Compound	Symmetry	Theory	Incompressibility [GPa]	observed
CsNa2InCl6	R3, No. 146	PET-OMat-S (machine-learned potential)	14	-
cubic aluminium antimonide	-	AFQMC	62	bulk modulus = 58.2 GPa (zincblende)